compound & symmetry & case & theory & remark & result \\
\hline
4H-SiC & P63mc & As on Si's site next to O on C's site, 4H polytype, charge +1, on the C site with 4 Si at 1.88 to 1.90 Å and the Si site with 4 C at 1.88 to 1.89 Å, atom: C with 3 Si at 1.85 to 1.90 Å and 1 As at 1.97 Å, 2.0 Å from the defect & PBEsol ΔSCF on r2SCAN geometries & such values missed their lab check & ΔE_B(C 1s) relative to the same site in the perfect lattice 0.58 eV; C 1s core-level binding energy shift relative to the average over C sites in the perfect crystal 0.56 eV \\
SiO₂/Si(110) interface & - & interstitial H (charge +1; 4.3 Å into the amorphous SiO2 from the interface; nearest its centre are H at 0.0 Å, O at 1.0 Å and O at 2.0 Å) in a stack & PBEsol on HSE06 geometries & atoms' shifts narrowly missed their lab check; one small model of the interface & defect-induced O 1s BE shift in the initial-state approximation (one atom, 3.4 Å from the defect center) 0.94 eV; defect-induced Si 2p BE shift in the initial-state approximation (one atom, 3.4 Å from the defect center) 0.65 eV; initial-state ΔBE(O 1s) due to the defect (single atom, lower ΔBE of 2 site types 3.5 Å from defect center) 0.54 eV; initial-state O 1s BE shift due to the defect for the atom with the higher of 2 distinct values 3.5 Å from its center 1.09 eV \\
methylated amorphous SiO₂ as a model for SiOCH, with 2.8 Si–CH₃ nm⁻² and 1.4 OH nm⁻² & - & reaction Ru(tmm)(CO)3 → Ru(tmm)(CO)2* + CO (Ru(tmm)(CO)3 = tricarbonyl(trimethylenemethane)ruthenium) at a full inhibitor layer of butylphosphonic acid (bound by BuPO3H2 + OH* → PC4H10O3* + H2O; 0.7 per nm²), 1.45 nm² cell, gas at 10 Pa & transition-state theory on r2SCAN+rVV10 & not checked against measurements; one patch of a glass that a learned potential made; the slab may have a lower form; with estimated vibrations & log10 of the net rate per site in s⁻¹ at 150 °C, ignoring competing reactions -16.8; log10 of the net rate per site in s⁻¹ at 250 °C, ignoring competing reactions -13.7; log10 of the net rate per site in s⁻¹ at 350 °C, ignoring competing reactions -11.6 \\
Ga₂O₃ in the amorphous phase & - & O atom (bonded to 3 Ga; to 4 Ga without the defect; 2.45 Å from the defect) at interstitial H (charge -1; as H on metal; nearest metals Ga at 1.6 Å, Ga at 1.7 Å, Ga at 2.5 Å, Ga at 2.6 Å and Ga at 3.2 Å) & LAK on r2SCAN geometries & such values missed their lab check; a learned potential made the glass; usually not the lowest form at this charge & C_Q (e²qQ/h) of ¹⁷O 4.30 MHz \\
gas-phase dissociative ionization e⁻ + Se(iPr) → Se⁺ + iPr + 2 e⁻ & - & - & r2SCAN-D4//ωB97X-D3(BJ) & not checked against measurements & 0 K thermochemical threshold energy 12.22 eV \\
O vacancy close to the SiO₂/Al₀.₂₅Ga₀.₇₅N interface for the two polar orientations of Al₀.₂₅Ga₀.₇₅N & - & 1.0 Å into the amorphous SiO2 from interface 1, the metal face, (0001), of Al0.25Ga0.75N against SiO2, total charge +1, reaction: H in the O vacancy → the vacancy + H on a nearby anion & r²SCAN & one path at one site in one model; not checked against measurements & activation energy of the forward reaction 1.92 eV; back-reaction barrier, E_b,rev 0.07 eV; energy difference between final and initial states, E_f − E_i 1.85 eV \\
non-crystalline HfO₂ with 6.7 F atoms per square nanometre & - & etch step HBr(g) → Br (on 1 Hf) + H (on 1 O) (HBr splitting its H-Br bond, starting over Hf and O), 1.19 nm² cell & ωB97M-V//r2SCAN+rVV10 & not checked against measurements; one patch of a glass that a learned potential made; the surface is metastable, as it has a lower form & adsorption energy E_ads prior to reaction, with negative values for exothermic adsorption -0.59 eV; reaction energy with the separated reactants as the zero of energy -1.13 eV \\
zinc-blende GaAs & F-43m & O on As's site next to a vacancy of Ga, charge -1, spin 1/2, about Cs symmetry, nucleus: As with 4 Ga at 2.45 to 2.50 Å, 4.17 Å from the atom with the most spin, mean of 2 alike & DD-PBE0 on HSE06 geometries & the isotropic part lacks core polarization & ⁷⁵As isotropic hyperfine coupling constant a_iso 15.1 MHz; axial hyperfine interaction parameter b for ⁷⁵As (where A∥ = a + 2b) 15.3 MHz \\
clean Ru(0001) surface after uptake of 7.9 O atoms/nm² & - & 0.76 nm² cell & RPBE//r2SCAN+rVV10 & r2SCAN+rVV10 missed its lab check on level shifts & work function 5.54 eV; ΔΦ relative to the unmodified surface 0.75 eV \\
gas-phase dissociative ionization e⁻ + Cu(acac)(NCMe) → Cu(acac)⁺ + MeCN + 2 e⁻ & - & NCMe: acetonitrile, acac: acetylacetonato & r2SCAN-D4//ωB97X-D3(BJ) & not checked against measurements; the double hybrid and the other functionals disagree & 0 K thermochemical threshold energy 8.73 eV \\
Ca and Hf co-doped wurtzite AlN (8.33% and 8.33% of cation sites, respectively) & - & (0001) film at 0% biaxial strain, one quasi-random Al40Ca4Hf4N48 cell & r²SCAN & the same calculation in r2SCAN+rVV10 missed its lab check & ε_xx^∞ (x ⊥ c) 4.58; optical dielectric constant along the c-axis 4.80 \\
bare TiN(100) slab & - & reaction W(CO)6 → W(CO)5* + CO* at a full inhibitor layer of butanethiol (bound by BuSH → C4H9S* + ½ H2; 5.6 per nm²), less one molecule per cell,, 1.78 nm² cell, gas at 10 Pa & transition-state theory on r2SCAN+rVV10 & not checked against measurements; a structure isn't fully relaxed; an unconfirmed saddle; the reference layer relaxed to a lower form; with estimated vibrations & Arrhenius E_a of the reaction from the adsorbed state at 250 °C 2.78 eV; log10 of the first-order pre-exponential factor for reaction of the adsorbed species in s⁻¹ at 250 °C 10.8; log10 of the rate constant from the adsorbed state in s⁻¹ at 250 °C -16.0; base-10 logarithm of the per-site forward rate in s⁻¹ at 250 °C, assuming no reverse reaction -25.0 \\
aqueous conversion of [La(OH)4(H2O)]⁻ (distorted trigonal bipyramidal, singlet) to [La(OH)4]⁻ (tetrahedral, singlet) & - & balanced by liquid water & LC-ωPBE-D3(BJ)/SMD//B3LYP-D4 with no outer waters & not checked against measurements & standard-state Gibbs free energy change (25 °C) -2.7 kJ/mol \\
diamond cubic Si & Fd-3m & vacancy of Si next to interstitial O, charge -1, spin 1/2, about C2v symmetry, nucleus: Si with 4 Si at 2.36 to 2.37 Å, 3.97 Å from the atom with the most spin, mean of 2 alike & HSE & rough, as it's sensitive to the k-mesh; the isotropic part lacks core polarization & ²⁹Si A-tensor principal component of least magnitude -17.1 MHz; middle principal silicon-29 HFC value by magnitude -18.0 MHz; largest-magnitude principal component of A(²⁹Si) -26.8 MHz \\
amorphous indium-gallium oxide (1:1 In:Ga) & - & O atom (bonded to 3 In; 3.05 Å from the defect) at an O vacancy holding two H (charge +2; as one H on metal and a hydroxyl; the missing O was bonded to 1 In and 2 Ga; nearest metals Ga at 1.8 Å, Ga at 1.9 Å, In at 2.4 Å, Ga at 3.4 Å and In at 3.8 Å) & r²SCAN & not checked against measurements; a learned potential made the glass; without the cell's charged background, about 0.2 eV higher per unit of positive charge; with the core hole its sign may differ & ΔE_B(O 1s, initial state) with respect to the pristine-film O average -0.43 eV; O 1s binding energy shift in the initial-state approximation, relative to the same atom without the defect -0.06 eV \\
amorphous TiO₂ with 4.1 OH per 100 Å² of surface & - & reaction C5H13O3Si* + H* → C5H14O3Si at a full inhibitor layer of trimethoxy(propyl)silane (bound by Si(nPr)(OMe)3 + H* → SiC5H13O2* + CH4O; 2.0 per nm²), 1.46 nm² cell & transition-state theory on r2SCAN+rVV10 & this method missed its lab check on layers' densities and losses; one patch of a glass that a learned potential made; with estimated vibrations & Arrhenius activation energy in the forward direction at 250 °C 0.71 eV; log10 of the forward-reaction A-factor (in 1/s) at 250 °C 13.2; log10(k_f/s⁻¹) at 250 °C 6.4; Arrhenius-form activation energy for release of the gaseous product from the surface at 250 °C 1.91 eV; log10 of the product desorption prefactor in s⁻¹ (250 °C) 20.2; log10(k_des/s⁻¹) of the gaseous product at 250 °C 1.9 \\